Q: What does Boltzmann equation in r2SCAN+rVV10 give for tetragonal AgMg2InTe4 (I-42m)?
A: The relative coherence contribution to the lattice thermal conductivity at 300 K (dispersion-corrected r2SCAN) is 2.87 %, the ratio of maximum to minimum directional lattice thermal conductivity at 300 K from the Boltzmann transport equation with the r2SCAN functional is 1.07, the 300 K lattice thermal conductivity (LTC) in the lowest-κ direction from r2SCAN Boltzmann transport calculations is 2.37 W/m·K, the average frequency-normalised phonon broadening at 300 K from r2SCAN including dispersion interactions is 1.7 % and the average κL at 300 K (BTE, r2SCAN) is 2.47 W/m·K.

Task: estimate the r2SCAN+rVV10 result for orthorhombic ZnTa2O6 (zinc tantalate) (Imm2).
Answer: formation enthalpy -2.78 eV per atom

Task: estimate the r²SCAN result for the (11-20) surface of ZnBeS2 (R3m).
Answer: surface energy γ 0.50 J/m2

Task: estimate the r2SCAN+rVV10 result for orthorhombic Cs2Cu2ZrS4 (C222).
Answer: BTE-calculated LTC along the a axis at 300 K using r2SCAN 1.61 W/m·K, κL along b at 300 K (r2SCAN, phonon BTE) 1.10 W/m·K, c-axis κ_lat at 300 K from first-principles Boltzmann transport (r²SCAN) 1.58 W/m·K, phonon mean free path at 50% cumulative lattice thermal conductivity at 300 K (BTE, r2SCAN) 17.2 nm, directionally averaged lattice thermal conductivity κl at 300 K for a monoisotopic composition (Peierls–Boltzmann equation, r2SCAN) 1.44 W/m·K and relative weight of four-phonon processes in the scattering of heat-conducting phonons at 300 K (r2SCAN Boltzmann transport) 12.1 %

Task: estimate the r2SCAN, with independent particles result for SrNi5As3 (Cmcm).
Answer: film extinction coefficient at 193 nm 1.57 and index of refraction of the film at 193 nm 1.98

Task: estimate the r²SCAN result for cubic Mn2PdS4 (Fd-3m).
Answer: modulus of rigidity 27 GPa and modulus of elasticity in tension 72 GPa

Task: estimate the r²SCAN result for the (100) surface of PaRhAl5 (P4/mmm).
Answer: surface energy γ 1.67 J/m2

Q: What does r²SCAN give for Mn5Si3-type Zr5Si3?
A: The compression modulus is 133 GPa.